According to GGA-PBEsol, the band of the C-C stretch of CH3 bonded to C (mixed with the rock of CH3 bonded to C; the higher in wavenumber of 2 such; 3 modes per cell) at the reacting site after the step O-H* + Hf(OiPr)4 → O-Hf(OiPr)3* + iPrOH on hydroxylated α-cristobalite SiO<sub>2</sub>(101) (single silanols, 4.9 OH/nm²) (1.6 nm² cell) (remark: another conformer than in r2SCAN+rVV10; the product may have lower forms) has an average length of the bonds undergoing the stretching vibration of 1.518 Å.